{"compound": "VCoNiSi3", "space_group": "R3m, #160", "system": "+2.4% uniaxial strain along [0001]", "method": "PET-OMat-S (machine-learned potential)", "strain energy per atom [meV atom⁻¹]": 4.307, "uniaxial tensile stress (negative in compression) [GPa]": 4.329}
{"compound": "ordered GaTe0.25Se0.75", "space_group": "P3m1, #156", "system": "+0.75% uniaxial strain along [11-20]", "method": "LDA", "strain energy per atom [meV atom⁻¹]": 0.359, "uniaxial tensile stress (negative in compression) [GPa]": 0.623}
{"compound": "MnFePtNi", "space_group": "Pmmm, #47", "system": "-1.6% biaxial strain in the (001) plane", "method": "MACE-MPA-0 (machine-learned potential)", "strain energy per atom [meV atom⁻¹]": 3.742, "mean in-plane stress (negative in compression) [GPa]": -2.974}
{"compound": "Ba2LaNbO6", "space_group": "C2/m, #12", "system": "+1.5% biaxial strain in the (010) plane", "method": "PBEsol", "strain energy per atom [meV atom⁻¹]": 4.597, "mean in-plane stress (negative in compression) [GPa]": 3.212}
{"compound": "TaVO5", "space_group": "P2_1/m, #11", "system": "-1% biaxial strain in the (100) plane", "method": "PBE", "strain energy per atom [meV atom⁻¹]": 3.335, "mean in-plane stress (negative in compression) [GPa]": -3.779}
{"compound": "CuAu-I ordered In0.5Ga0.5As", "system": "+1.6% biaxial strain in the (001) plane, other dimensions held", "method": "PBEsol", "strain energy per atom [meV atom⁻¹]": 5.136, "mean in-plane stress (negative in compression) [GPa]": 2.033}
{"compound": "Zr2Fe2AsI", "space_group": "R3m", "system": "+3.6% shear strain between [1-100] and [0001]", "method": "SevenNet-l3i5 (machine-learned potential)", "strain energy per atom [meV atom⁻¹]": 2.678, "shearing stress [GPa]": 1.278}
{"compound": "As2Se3", "system": "sheet, -1.6% uniaxial strain along a shortest lattice vector", "method": "PET-MAD-S 1.6 (machine-learned potential)", "remark": "doubtful: it relaxed to a cell whose proportions differ from the given one's by over 8%", "strain energy per atom [meV atom⁻¹]": 0.314, "uniaxial stress (tension positive) [N/m]": -0.120}